DFT results

initially bare 4H-SiC(11-20), after adsorbing 3.7 O per nm², reaction H2O(g) → O(surface) + H2(g), 1.07 nm² cell by RPBE//r2SCAN+rVV10 (remark: r2SCAN+rVV10 missed its lab check on metals; a lower structure may exist; a rebuilt layer, which a real surface needn't reach) → average reaction energy from zero to this coverage -1.37 eV
(0001) surface of hexagonal La2O3, initially bare, after adsorbing 3.3 HCl per square nanometre, reaction HCl(g) → HCl(surface, split or whole), surface unit cell of 1.20 nm² by rev-vdW-DF2//r2SCAN+rVV10 (remark: not checked against measurements; a rebuilt layer, which a real surface needn't reach) → average reaction energy from zero to this coverage -2.05 eV, interval-averaged reaction energy (coverage from 1.7/nm² to the current coverage) -2.29 eV
Br-adsorbed InP(110) (θ = 4.1 Br/nm², initially adsorbate-free surface), reaction HBr(g) → Br(surface) + 1/2 H2(g), surface unit cell of 1.47 nm² by RPBE//r2SCAN+rVV10 (remark: r2SCAN+rVV10 missed its lab check on metals; a rebuilt layer, which a real surface needn't reach) → average reaction energy from zero to this coverage -0.83 eV
F/H-terminated GaN(10-10) (F on every top Ga, H on every top N) in which 3.0 N nm⁻² have each been exchanged for 3 F, reaction N(surface) + 3 HF(g) → 3 F(surface) + NH3(g), surface unit cell of 0.99 nm² by RPBE//r2SCAN+rVV10 (remark: not checked against measurements; a rebuilt layer, which a real surface needn't reach) → average reaction energy from zero to this coverage -0.64 eV, interval-averaged reaction energy (coverage from 2.0/nm² to the current coverage) -0.69 eV
initially bare bixbyite Y2O3(111) after replacing 6.2 O per nm² with S, reaction O(surface) + H2S(g) → S(surface) + H2O(g), surface unit cell of 1.94 nm² by (RPA+rSE)@PBEsol//r2SCAN+rVV10 (remark: not checked against measurements; a rebuilt layer, which a real surface needn't reach; rSE may overbind here) → average reaction energy from zero to this coverage 0.30 eV
clean Ag(111) surface after uptake of 20.8 F atoms/nm², reaction 1/2 F2(g) → F(surface), surface unit cell of 0.86 nm² by r2SCAN+rVV10 (remark: this method missed its lab check; a rebuilt layer, which a real surface needn't reach) → average reaction energy from zero to this coverage -2.61 eV, interval-averaged reaction energy (coverage from 13.9/nm² to the current coverage) -2.74 eV
Cl-terminated Ge(100)-(2×1) (one Cl on each dimer atom) after adsorption of 3.1 O per nm², reaction H2O(g) → O(surface) + H2(g), surface unit cell of 1.28 nm² by rev-vdW-DF2//r2SCAN+rVV10 (remark: r2SCAN+rVV10 missed its lab check on metals; a rebuilt layer, which a real surface needn't reach) → average reaction energy from zero to this coverage 0.14 eV
clean Rh(100) surface after uptake of 0.9 N atoms/nm², reaction N(g) → N(surface), surface unit cell of 1.15 nm² by r2SCAN+rVV10 (remark: this method missed its lab check; its electronic state is in doubt) → average reaction energy from zero to this coverage -5.50 eV
I-adsorbed ZrN(100) (θ = 1.2 I/nm², initially adsorbate-free surface), reaction I(g) → I(surface), surface unit cell of 0.84 nm² by r2SCAN+rVV10 (remark: not checked against measurements) → average reaction energy from zero to this coverage -3.86 eV
clean Al(100) surface after uptake of 6.3 N atoms/nm², reaction NH3(g) → N(surface) + 3/2 H2(g), surface unit cell of 1.27 nm² by RPBE//r2SCAN+rVV10 (remark: r2SCAN+rVV10 missed its lab check; a rebuilt layer, which a real surface needn't reach) → average reaction energy from zero to this coverage -0.53 eV
rearranged OH-terminated amorphous Al2O3 with 1.8 OH/nm² replaced by F, reaction OH(surface) + HF(g) → F(surface) + H2O(g), surface unit cell of 1.11 nm² by r2SCAN+rVV10 (remark: not checked against measurements; a lower structure may exist; one patch of a glass that a learned potential made) → interval-averaged reaction energy (coverage from 0.9/nm² to the current coverage) -0.36 eV
β-Si3N4(10-10) with 4.5 NH2 and 4.5 NH per nm², after replacing 4.5 NH2 per nm² by Cl, reaction NH2(surface) + HCl(g) → Cl(surface) + NH3(g), 1.32 nm² cell by rev-vdW-DF2//r2SCAN+rVV10 (remark: not checked against measurements) → average reaction energy from zero to this coverage -0.19 eV, interval-averaged reaction energy (coverage from 3.0/nm² to the current coverage) -0.12 eV
clean Au(111) surface after uptake of 6.9 O atoms/nm², reaction 1/2 O2(g) → O(surface), surface unit cell of 0.87 nm² by rev-vdW-DF2//r2SCAN+rVV10 (remark: r2SCAN+rVV10 missed its lab check; a rebuilt layer, which a real surface needn't reach) → average reaction energy from zero to this coverage -0.17 eV, interval-averaged reaction energy (coverage from 4.6/nm² to the current coverage) -0.33 eV
initially bare Nb(110), after adsorbing 3.3 I per nm², reaction 1/2 I2(g) → I(surface), 0.92 nm² cell by r2SCAN+rVV10 (remark: this method missed its lab check) → average reaction energy from zero to this coverage -3.25 eV, interval-averaged reaction energy (coverage from 1.1/nm² to the current coverage) -3.24 eV
clean (111) surface of Cu2O following HCl adsorption to a coverage of 7.3 molecules/nm², reaction HCl(g) → HCl(surface, split or whole), surface unit cell of 1.24 nm² by RPBE//r2SCAN+rVV10 (remark: not checked against measurements; a rebuilt layer, which a real surface needn't reach) → average reaction energy from zero to this coverage -0.98 eV, interval-averaged reaction energy (coverage from 4.8/nm² to the current coverage) -0.46 eV